Calculations on Ag3MnBr8 (No. 12) with r2SCAN+U+rVV10 yield an electronic DOS at the Fermi energy of 0.46 per eV per atom.

Calculations on TaNbMo2 (No. 123) with DFT (r2SCAN) yield an optical absorption per unit volume of a small spherical particle in water between 400 and 700 nm of 12 μm²/μm³ and an optical absorption per unit volume of a small spherical particle in water between 700 and 1350 nm of 4.0 μm²/μm³.

Calculations on NbFeB3 (No. 63) with DFT (r2SCAN) yield a total magnetic moment per atom of 0.00 μB per atom.

With r2SCAN+rVV10 shifted to the HSE06 gap, we obtain for Cs4Pb3Cl10 (No. 139) a refractive index perpendicular to the c axis at 589 nm of 1.96 and a RI at 589 nm (along c) of 1.92.